Calculated properties

NbN in I41md; r²SCAN (remark: signs depend on the cell's orientation); piezoelectric stress coefficient (e15) -0.07 C/m²; piezoelectric stress coefficient (e31) 0.69 C/m²; piezoelectric stress coefficient (e33) -1.67 C/m²